Computed values

Within ωB97M-V/SMD//B3LYP-D4 with no outer waters, aqueous [ZrCl(H2O)7]³⁺ (dodecahedral, singlet) is found to have an ε_HOMO of -11.206 eV, a LUMO energy (may be a diffuse state) of -0.223 eV, an implicit solvation energy of -1944.3 kJ mol⁻¹ and a dipole moment relative to the centre of mass of 17.39 D.
Within LAK ΔSCF on r2SCAN geometries, an O atom (neighbours Ga at 1.80 Å (which has 4 O), Ga at 1.92 Å (5 O), In at 2.05 Å (6 O); 3.41 Å from the defect) at an O vacancy (charge +2; the missing O was bonded to 2 Ga and 1 Zn; nearest metals Ga at 2.3 Å, Zn at 2.6 Å, Ga at 3.0 Å, Ga at 3.4 Å and Zn at 3.4 Å) in InGaZnO4 with an amorphous structure (remark: not checked against measurements; a learned potential made the glass; without the cell's charged background, about 0.2 eV higher per unit of positive charge) is found to have an O 1s XPS binding energy shift vs. the mean over O atoms in the defect-free film of -0.38 eV.
The reaction Ge-H* + SiHCl3 → Ge-Cl* + SiH2Cl2 on Si0.5Ge0.5(100)-(2×1), with one H on each dimer atom (1.22 nm² cell, gas at 10 Pa) was studied in transition-state theory on ωB97M-V//r2SCAN+rVV10 (remark: r2SCAN+rVV10 missed its lab check on sticking probabilities; one random arrangement of the alloy), where its Ea(from adsorbed state, 250 °C) in the Arrhenius rate law equals 1.57 eV, its log10 of the rate constant from the adsorbed state in s⁻¹ at 250 °C equals -2.8, its log10 of the backward rate constant (s⁻¹) at 250 °C equals -0.4 and its log10 of the reaction probability at 250 °C equals -15.9.
Within LC-ωPBE-D3(BJ)/SMD//B3LYP-D4, the aqueous etch step in which HF cleaves the Si-O bond of Si(OH)2-O in the ring cluster Si(OH)2O(SiH2O)2 used to model strained SiO2 (associative attack at 1 molar etchant, with 3 more water molecules included explicitly) (remark: this method missed its lab check) is found to have a Gibbs free energy barrier at 25 °C (largest rise from the reactants or any preceding minimum) of 52.7 kJ mol⁻¹ and a log10 k (Eyring, per bond, k in s⁻¹, 25 °C, 1 M etchant) of 3.6.